formula  case  method  remark  theoretical mean energy of the majority-spin C p level in the gap (above the valence band edge) [eV]  theoretical bottom of the majority-spin C p level in the gap (above the valence band edge) [eV]  theoretical top of the majority-spin C p level in the gap (above the valence band edge) [eV]  filling of the majority-spin C p level in the gap [%]  share on C of the majority-spin C p level in the gap [%]
AlN (P63mc) with C on 6.25% of the Al sites (3.0×10²¹ cm⁻³)  periodic array of neutral dopants, at the undoped r2SCAN lattice, site symmetry m, no spin-orbit coupling  r2SCAN  not checked against measurements  2.88  2.73  2.98  100  48
cubic BN (F-43m) with a 3.12% C fraction on the B sublattice (2.7×10²¹ cm⁻³)  without spin-orbit coupling, r2SCAN cell size and shape kept as before doping, periodically spaced neutral dopants, local point group 3m  r2SCAN  not checked against measurements  3.36  3.08  3.48  100  45